Computed values

CdF6FeRb2 (No. 123); DFT-r2SCAN; magnetic moment: 0.00 μB per atom
antiperovskite CCo3Mg; PW91; magnetic moment: 0.21 μB per atom
CCrHfN (No. 160); DFT-PBE; magnetic moment: 0.61 μB per atom
NiPd2Zn (No. 25); DFT (LDA); magnetic moment: 0.07 μB per atom
BFeMo (No. 69); DFT-PBE; magnetic moment: 0.00 μB per atom
Au3Ir3Mn2 (No. 115); LDA (VWN); magnetic moment: 0.91 μB per atom
Cr2O3 (R-3c); LDA+U; magnetic moment: 0.00 μB per atom
CaMnF4 (I4/mcm); DFT-r2SCAN; magnetic moment: 0.00 μB per atom
MnSe3Sn (No. 146), ε_[0001] = +1%, uniaxial; DFT-PBE; magnetic moment: 0.70 μB per atom
Mn2Sb (P-62m); DFT-PBEsol; magnetic moment: 1.82 μB per atom [expt.: Mn2Sb (tetragonal, P4/nmm): saturation moment per atom 0.627 μB]
Fe2PtPd (P4/mmm); DFT-PBEsol; magnetic moment: 1.62 μB per atom
FeNi (No. 221); DFT-PBEsol; magnetic moment: 1.73 μB per atom [expt.: Fe0.5Ni0.5 (alloy, Fm-3m): saturation moment per atom 1.56 μB (single crystal, 300 K, disordered, volume magnetization)]
AgCoCu (No. 44), at a pressure of 1.5 GPa; DFT (LDA); magnetic moment: 0.56 μB per atom
MnCoPd3Pt3 (Pmm2), on the lattice of MnCoPd3Ni3; DFT-PBE; magnetic moment: 0.90 μB per atom
GeNi4O7 (P63); PBE+U; magnetic moment: 0.00 μB per atom
VSi5C6 (P3m1); DFT-r2SCAN; magnetic moment: 0.08 μB per atom
S2V, sheet, biaxially strained in plane by -1.2%; DFT-HSE06 (remark: doubtful); magnetic moment: 0.25 μB per atom
CCrNTi (No. 123); DFT (LDA) (remark: not the ground state); magnetic moment: 0.40 μB per atom
Be15Nb6Ni8 (No. 225); DFT-PBE; magnetic moment: 0.00 μB per atom
Cr2F9PbTl (No. 15); PBE+U; magnetic moment: 0.00 μB per atom
CoMnNiPd (No. 25), +4.5% (001) biaxial strain, out-of-plane dimension fixed; DFT-PBE; magnetic moment: 1.62 μB per atom
AsCrO4Pd (No. 15); DFT-r2SCAN; magnetic moment: 0.00 μB per atom
CoMnSeTe (No. 156), ε_[0001] = +0.5%, uniaxial; DFT-PBEsol; magnetic moment: 0.77 μB per atom
Cu2MnPbS4 (No. 121); DFT-PBEsol; magnetic moment: 0.38 μB per atom